Calculated properties

| Compound | Space group | System | Method | Remark | Surface energy γ [J/m²] |
|---|---|---|---|---|---|
| (100)-oriented TiCrO4 surface | Cmmm | 6.4 Å thick layer | PET-OMat-S (machine-learned potential) | - | 0.4 |
| (110)-oriented ordered CoGa0.5Al0.5 surface | P4/mmm | 6.0 Å thick layer | MACE-MPA-0 (machine-learned potential) | - | 1.8 |
| Ca3Hg2 | P4/mbm | (100) surface, 4.2 Å film | DFT (PBE) | doubtful: it includes the strain energy of another functional's geometry | 0.7 |
| (010)-oriented MgZn2O3 surface | Cmc21 | 17.0 Å thick layer | rigid-ion Morse (force field) | - | 1.2 |
| GaAlN2 | P4/mmm | (110) surface, 12.4 Å film | PBE+D3(BJ) | doubtful: it includes the strain energy of another functional's geometry | 1.7 |
| (010)-oriented ordered TiSi0.5Ge0.5 surface | Cmmm | 8.6 Å thick layer | DFT (PBE) | doubtful: it includes the strain energy of another functional's geometry | 1.0 |
| (10-10)-oriented L11 NiCu surface | - | 5.7 Å thick layer | DFT (PBEsol) | - | 2.3 |
| GaNbO4 | I-4m2 | (100) surface, 5.7 Å film | BLYP | doubtful: it includes the strain energy of another functional's geometry | 0.6 |